{"compound": "TaAlN₂O", "space_group": "C2/m, no. 12", "method": "DFT-PBE", "calculated smallest direct gap [eV]": 1.534}
{"compound": "wurtzite CdS", "space_group": "P6₃mc, no. 186", "method": "DFT-PBE", "shear modulus (Hill average) [GPa]": 17.13, "Young's modulus (Hill average) [GPa]": 46.47, "elastic constant C11 [GPa]": 78.09, "elastic constant C12 [GPa]": 44.90, "elastic constant C13 [GPa]": 37.95, "measured": "shear modulus = 15 GPa (hexagonal, 293 K, polycrystal average from single-crystal data), Young's modulus = 42 GPa (hexagonal, polycrystal, 293 K), C11 = 84.32 GPa (hexagonal, single crystal), C12 = 52.08 GPa (B4 (α-ZnS type), 300 K), C13 = 46.2 GPa (hexagonal, single crystal, constant electric field)"}
{"compound": "β-Cu₂P₂O₇", "system": "at a pressure of 3 GPa", "method": "DFT-PBEsol", "longest distance from O to its first shell of neighbours [Å]": 1.574, "change in volume [%]": -3.492}
{"compound": "ordered ZnS₀.₅Te₀.₅", "space_group": "P4̄m2, no. 115", "method": "DFT-PBEsol", "volume [Å³ per atom]": 23.3}
{"compound": "GeSc₂Se₂Te₂", "space_group": "I4̄m2, no. 119", "method": "TASK", "calculated smallest direct gap [eV]": 1.280}
{"compound": "SnCdSe2", "space_group": "P4/mmm", "system": "-2.4% uniaxial strain along [001]", "method": "MS2", "remark": "doubtful", "mean Fermi velocity [10⁵ m/s]": 6.980}
{"compound": "Ba₂SbTaO₆", "space_group": "Fm3̄m, no. 225", "method": "DFT (LDA)", "remark": "doubtful", "lowest optical phonon at the zone centre (negative if imaginary) [cm⁻¹]": -124.0}
{"compound": "CdI2-type PtSe₂", "system": "(0001) plane strained biaxially by -4.5%", "method": "PBE+D3(BJ)", "strain normal to the (0001) plane [%]": 7.692}
{"compound": "Al₂InN₃", "space_group": "Cmc2₁, no. 36", "system": "ε_[001] = +1.5%, uniaxial", "method": "DFT-PBEsol", "calculated band gap [eV]": 1.43}
{"compound": "galena (PbS)", "system": "(001) plane strained biaxially by +1.5%", "method": "DFT-PBE", "remark": "doubtful", "lowest optical phonon at the zone centre (negative if imaginary) [cm⁻¹]": -33.72}
{"compound": "In₂SbBr", "space_group": "P6̄m2, no. 187", "method": "rev-vdW-DF2", "formation energy [eV per atom]": -0.20}
{"compound": "CuCo₅", "space_group": "P6̄m2, no. 187", "system": "(0001) plane strained biaxially by +1.5%", "method": "SevenNet-0 (machine-learned potential)", "volume [Å³ per atom]": 11.2}